Simulation summary

1. LuZnAl intermetallic (P$\bar{6}$m2): DFT (r2SCAN) density ρ 7.70 g/cm^3, cohesive energy per atom 3.62 eV per atom, Fermi-level density of states 0.24 per eV per atom
2. MoN (molybdenum nitride) (I4$_{1}$md): DFT (r2SCAN) density ρ 9.08 g/cm^3, cohesive energy per atom 5.65 eV per atom, Fermi-level density of states 0.393 per eV per atom [expt.: MoN (hexagonal): density = 9.2 g/cm³ (298 K)]
3. Ca6OsGa2 (Immm): DFT (r2SCAN) density ρ 3.65 g/cm^3, cohesive energy per atom 3.06 eV per atom, Fermi-level density of states 0.66 per eV per atom
4. As$_{3}$Mn$_{2}$O$_{12}$Pr (P3): DFT (r2SCAN) density ρ 5.49 g/cm^3, formation energy with respect to competing phases 31 meV/atom
5. NdInTe2 (Fd-3m), no spin: DFT (PBE) density ρ 5.91 g/cm^3
6. Sc$_{3}$Hf$_{3}$FeGa$_{2}$ intermetallic (P$\bar{6}$2m): DFT (PBE) density ρ 8.01 g/cm^3, cohesive energy per atom 5.00 eV per atom, Fermi-level density of states 1.14 per eV per atom
7. NbReO4Cl4 (Cm): DFT (r2SCAN) density ρ 3.71 g/cm^3, formation energy with respect to competing phases -6 meV/atom, cohesive energy per atom 4.75 eV per atom
8. Hf$_{2}$TaN$_{3}$ (hafnium tantalum nitride) (P6$_{3}$/mmc): DFT (r2SCAN) density ρ 14.31 g/cm^3, cohesive energy per atom 7.47 eV per atom, Fermi-level density of states 0.19 per eV per atom
9. cuprite (Cu$_{2}$O): r2SCAN+rVV10 density ρ 6.28 g/cm^3, formation energy with respect to competing phases 49 meV/atom, cohesive energy per atom 4.19 eV per atom [expt.: density = 6 g/cm³ (cubic, 298 K), cohesive energy = 1094.4 kJ/mol (298.15 K, atomisation enthalpy at 298 K)]
10. Y$_{2}$Au$_{2}$Zn intermetallic (Immm): DFT (r2SCAN) density ρ 9.54 g/cm^3, formation energy with respect to competing phases 108 meV/atom, cohesive energy per atom 4.04 eV per atom, Fermi-level density of states 0.80 per eV per atom
11. Be6As3P (Ia-3): DFT (r2SCAN) density ρ 3.56 g/cm^3, cohesive energy per atom 3.66 eV per atom
12. RbBiS$_{2}$ (rubidium bismuth sulfide) (R$\bar{3}$m): DFT (r2SCAN) density ρ 5.16 g/cm^3, formation energy with respect to competing phases -59 meV/atom, cohesive energy per atom 3.14 eV per atom
13. ScPtAs (scandium platinum arsenide) (Pnma): DFT (PBE) density ρ 10.05 g/cm^3, cohesive energy per atom 5.29 eV per atom, Fermi-level density of states 0.05 per eV per atom
14. PbO (lead oxide) (P2$_{1}$3): DFT (r2SCAN) density ρ 9.38 g/cm^3, formation energy with respect to competing phases 60 meV/atom, cohesive energy per atom 4.02 eV per atom [expt.: PbO (phase not stated): density = 9.5 g/cm³ (293 K), cohesive energy = 662 kJ/mol (heats of formation)]
15. MgAuBr (magnesium gold bromide) (P$\bar{3}$m1): r2SCAN+rVV10 density ρ 7.20 g/cm^3, formation energy with respect to competing phases 197 meV/atom, cohesive energy per atom 3.26 eV per atom
16. Ba4CeMn3O12 (R-3m): DFT (r2SCAN) density ρ 6.22 g/cm^3, formation energy with respect to competing phases -9 meV/atom, cohesive energy per atom 5.64 eV per atom
17. HfCoH$_{3}$ (hafnium cobalt hydride) (Cmcm): DFT (PBE) density ρ 10.30 g/cm^3, formation energy with respect to competing phases -88 meV/atom, cohesive energy per atom 4.02 eV per atom, Fermi-level density of states 0.34 per eV per atom
18. Fe3Ge (Pm-3m): DFT (r2SCAN) density ρ 8.11 g/cm^3, formation energy with respect to competing phases -17 meV/atom, cohesive energy per atom 4.54 eV per atom, Fermi-level density of states 0.35 per eV per atom
19. Ba2Pt (P-3m1): DFT (r2SCAN) density ρ 5.64 g/cm^3, cohesive energy per atom 3.97 eV per atom, Fermi-level density of states 0.46 per eV per atom
20. ClI$_{3}$K$_{2}$Pd (Amm2): r2SCAN+rVV10 density ρ 3.92 g/cm^3, formation energy with respect to competing phases 52 meV/atom, cohesive energy per atom 2.91 eV per atom
21. CaBi$_{2}$O$_{6}$ (calcium bismuth oxide) (P$\bar{3}$1m): DFT (PBE) density ρ 6.66 g/cm^3, formation energy with respect to competing phases 25 meV/atom, cohesive energy per atom 4.19 eV per atom
22. Br$_{3}$F$_{3}$K$_{2}$Pd (R3m): r2SCAN+rVV10 density ρ 3.66 g/cm^3, cohesive energy per atom 3.14 eV per atom
23. Cs$_{2}$CaH$_{4}$ (cesium calcium hydride) (I4/mmm): DFT (r2SCAN) density ρ 3.15 g/cm^3, formation energy with respect to competing phases -5 meV/atom, cohesive energy per atom 2.28 eV per atom
24. FeScRu2O8 (P2/c): r2SCAN+U density ρ 5.55 g/cm^3, formation energy with respect to competing phases -4 meV/atom
25. Ba3Ir(CN)3 (R-3c): DFT (r2SCAN) density ρ 5.22 g/cm^3, formation energy with respect to competing phases 100 meV/atom, cohesive energy per atom 5.73 eV per atom
26. alabandite (MnS): DFT (r2SCAN) density ρ 4.18 g/cm^3, cohesive energy per atom 4.17 eV per atom [expt.: density = 4.076 g/cm³ (halite type, X-ray density), cohesive energy = 182.6 kcal/mol (NaCl type)]
27. CsPbLaF$_{6}$ (cesium lead lanthanum fluoride) (P3): r2SCAN+rVV10 density ρ 6.53 g/cm^3, formation energy with respect to competing phases 19 meV/atom, cohesive energy per atom 5.03 eV per atom
28. Tl$_{2}$Sr$_{2}$Se$_{3}$ (thallium strontium selenide) (R$\bar{3}$m): DFT (PBE) density ρ 5.88 g/cm^3, formation energy with respect to competing phases -3 meV/atom, cohesive energy per atom 3.50 eV per atom
29. ReAlGe (rhenium aluminum germanide) (I4mm): DFT (r2SCAN) density ρ 11.13 g/cm^3, cohesive energy per atom 5.27 eV per atom
30. AgFe$_{2}$O$_{4}$ (silver iron oxide) (P2/m): r2SCAN+U density ρ 4.95 g/cm^3, formation energy with respect to competing phases 144 meV/atom, Fermi-level density of states 0.20 per eV per atom
31. SrSmFeO$_{4}$ (strontium samarium iron oxide) (I4mm): r2SCAN+U density ρ 6.50 g/cm^3, formation energy with respect to competing phases 34 meV/atom
32. CsBa$_{2}$NpO$_{6}$ (cesium barium neptunium oxide) (P2$_{1}$): DFT (r2SCAN) density ρ 6.52 g/cm^3, formation energy with respect to competing phases -15 meV/atom, cohesive energy per atom 5.49 eV per atom